At the transition-state theory on RPBE//r2SCAN+rVV10 level, the reaction Ru(dmbd)(CO)3 → C9H9O3Ru* + H* (dissociative adsorption; dmbd = 2,3-dimethylbutadiene) on Ru(0001)-(2×2)-O surface (0.25 ML, hcp sites) (1.01 nm² simulation cell) (remark: r2SCAN+rVV10 missed its lab check on barriers; a higher saddle may lie on the way) shows a log10 k (s⁻¹) for barrier crossing from the adsorbed state, 100 °C of -12.2, a log10 k (s⁻¹) for barrier crossing from the adsorbed state, 200 °C of -6.8, a log10 k (s⁻¹) for barrier crossing from the adsorbed state, 300 °C of -3.4 and a log10 k (s⁻¹) for barrier crossing from the adsorbed state, 400 °C of -0.9.
At the r2SCAN+rVV10 level, the reaction Hf(NMe2)4 → Hf(NMe2)3* + NMe2* (Hf(NMe2)4 = tetrakis(dimethylamido)hafnium) at a full inhibitor layer of trimethylamine (bound by NMe3 → C3H8N* + ½ H2; 3.4 per nm²) on clean W(110) surface (1.48 nm² periodic slab model) (remark: not checked against measurements; the inhibitors move aside, over an unknown barrier) shows a reaction energy from the separated reactants to the adsorbed products of 2.07 eV.
According to PBE0-D3(BJ)//ωB97X-D3(BJ), the reaction BF(NH$_3$)(g) + e⁻ → BF(g) + NH$_3$⁺(g) + 2e⁻ (remark: not checked against measurements) has a 0 K thermochemical threshold energy of 10.09 eV.
At the DFT-LDA level, wurtzite AlN co-doped with Sr (12.5% of cation sites) and Si (12.5% of cation sites) (fully relaxed, single Al$_{36}$Sr$_6$Si$_6$N$_{48}$ SQS, single domain) (remark: the same calculation in r2SCAN+rVV10 missed its lab check) shows a piezoelectric coefficient d$_{33}$ of 5.5 pm/V, a piezoelectric coefficient d$_{31}$ of -2.4 pm/V, a piezoelectric coefficient d$_{15}$ of -4.8 pm/V and a clamped-film piezoelectric coefficient d33,f along c of 3.87 pm/V.
According to transition-state theory on rev-vdW-DF2//r2SCAN+rVV10, the reaction Mo(CO)6 → Mo(CO)5* + CO at a full inhibitor layer of butyl(dimethylamino)dimethylsilane (bound by SiMe2(nBu)(NMe2) + H* → SiC6H15* + C2H7N; 2.7 per nm²) on amorphous Al$_2$O$_3$ surface bearing 7.2 OH groups per nm² (at a gas pressure of 10 Pa, in a 1.11 nm² simulation cell) (remark: not checked against measurements; from a constrained structure, not a true saddle; one patch of a glass that a learned potential made; the final products' energy is unknown; the slab has a lower form; with estimated vibrations) has a lg(r$_{net}$ / s⁻¹) per site, competing pathways excluded, T = 150 °C of -67.3, a lg(r$_{net}$ / s⁻¹) per site, competing pathways excluded, T = 250 °C of -54.5 and a lg(r$_{net}$ / s⁻¹) per site, competing pathways excluded, T = 350 °C of -45.8.
According to r2SCAN on r2SCAN+rVV10 geometries, intact adsorbed aniline on clean amorphous InGaZnO$_4$ (adsorbed at an areal density of 0.86/nm²) (remark: one small patch, and a learned potential made the glass) has an adsorbate-induced VL shift vs. the surface before adsorption of -1.03 eV.
At the r2SCAN on HSE06 geometries level, the vacancy–Mg complex (VC–MgSi) in 4H-SiC (4H polytype, charge +1, spin 1/2, on the hexagonal site of Si and the quasi-cubic site of C, about C1 symmetry, nucleus: Mg with 3 C at 2.08 to 2.21 Å, part of the defect, 2.21 Å from the atom with the most spin) (remark: the isotropic part lacks core polarization) shows a ²⁵Mg Fermi contact term a$_{iso}$ of 6.26 MHz and an anisotropic ²⁵Mg hyperfine coupling constant b (A∥ = a + 2b) of -3.23 MHz.
According to r2SCAN meta-GGA, the Σ3 (110) twist grain boundary in diamond-cubic C has a site-to-nucleus distance of the largest interstitial site of 1.76 angstrom.
According to r2SCAN meta-GGA, polar orthorhombic HfO$_2$ (space group 29) with cation-site Pb at 3.12% and compensating O vacancies on 1.56% of the O sublattice (at zero stress, one Hf$_{31}$PbO$_{63}$ SQS realization, spatially uniform switching, roles of polar and spacer layers exchanged) (remark: not checked against measurements) has an energy of the switched state relative to the initial state, with the dopant sites unchanged of 24.2 meV per formula unit and a spontaneous polarization P$_s$ (half the switched charge along c) of 48.4 μC/cm².
According to rev-vdW-DF2, the band of the C-H stretch of CH3 bonded to N (mixed with the antisymmetric C-H stretch of CH3 bonded to N; the 2nd highest in wavenumber of 3 such; 3 modes per cell) at the reacting site after the step N-H* + Hf(NMe2)4 → N-Hf(NMe2)3* + HNMe2 on β-Si$_3$N$_4$(0001) with NH$_2$ and NH coverages of 6.0 and 6.0 nm⁻² (slab model with a cell area of 1.5 nm²) (remark: not checked against measurements; the product may have lower forms) has an IR intensity per cell with the field normal to the surface of 210 km/mol.
According to rev-vdW-DF2//r2SCAN+rVV10, the reaction 1/2 Br2(g) → Br(surface) on Br adsorbed on clean Ir(111), coverage 15.7 nm⁻² (in-plane supercell area: 0.76 nm2) (remark: r2SCAN+rVV10 missed its lab check; a rebuilt layer, which a real surface needn't reach) has a mean reaction energy between zero coverage and this coverage of -0.92 eV and a mean differential reaction energy over the coverage step from 11.8 per nm² to this coverage of -0.38 eV.
According to optB88-vdW//r2SCAN+rVV10, an inhibitor layer of acetic acid (bound by AcOH + OH* → C2H3O2* + H2O) on wurtzite CoO(0001) with 5.7 bridging OH per nm² (a model of cobalt's native oxide) (1.40 nm² cell) (remark: r2SCAN+rVV10 missed its lab check on layers' densities and losses; this method nearly closes the oxide's gap) has a differential reaction energy per molecule between coverages of 4.3 and 5 nm⁻² of -1.10 eV and a differential reaction energy per molecule between coverages of 5 and 5.7 nm⁻² of -1.00 eV.
At the HSE06 hybrid DFT level, K in an interstitial position ($\mathrm{K_{i}}$) in alpha-quartz SiO$_2$ (space group P3$_2$21) (overall spin moment 0 μB when the defect charge is +1, 1 μB when it is 0) (remark: one charge is never the lowest (negative U); such values missed their lab check) shows an energy released on relaxing charge state +1 from the equilibrium geometry of charge state 0 to its own of 3.39 eV.
At the r2SCAN+rVV10 level, a vacuum-separated Hf$_{0.5}$Zr$_{0.5}$O$_2$ (111) slab containing 5 cation planes and constructed from the non-centrosymmetric orthorhombic structure (space group Pca2_1) (P along c, Hf and Zr ordered on alternate planes, adsorption of 1 × (Cl⁻ on the positive side, H⁺ on the negative side) per 45 Å²) (remark: not checked against measurements) shows a polar displacement ratio u$_{mid}$/u$_{bulk}$ (mid-film component along u$_{bulk}$) of 104 %, a magnitude of the cation off-centring relative to the anions, parallel to the surface, at the centre of the film of 0.241 angstrom and a mid-slab polar offset of cations from anions in the direction of the positive surface of 0.177 angstrom.
At the r2SCAN+rVV10 level, Nb on Mo's site beside N on S's site in free-standing monolayer 2H-MoS2 (remark: not checked against measurements) shows a formation energy when neutral (from bcc Nb, N2 gas, bcc Mo and α-S) of 1.09 eV.
At the r2SCAN+rVV10 level, the reaction Si-CH3 + HCl → Si-Cl + CH4 of one molecule with one Si-CH3 bond in hydrogenated amorphous silicon carbonitride (a-SiCN:H, 39 at.% H, Si$_{36}$N$_{22}$C$_{28}$H$_{54}$ cell) (at one 1.87 Å bond picked for a low transition state and for a low product, with the attacked Si bonded to 2 N and 2 C, and the leaving C to 3 H and 1 Si at angles of 110°, 111° and 113° to the bond, with the molecule beside it, before it reacts) (remark: the glass is a bond-switching model) shows a distance between the attacked Si and the leaving C of 1.89 angstrom, a distance from the molecule-derived Cl to the attacked Si site of 3.90 angstrom, a r(Cl_mol···H_transferred) of 1.29 angstrom and a r(leaving C···transferred H) of 2.03 angstrom.